Simulation summary

HSE06 (VASP, on relaxed structures, arrangements: 3, mesh: 4, test path: True) gives the elementary B diffusion step along Si(+1)–O–Si(+4) at crossing 34 (164° Si–O–Si angle) of the +0.7%-strained model A Si(110)–SiO2 boundary a migration barrier of 1.05 eV.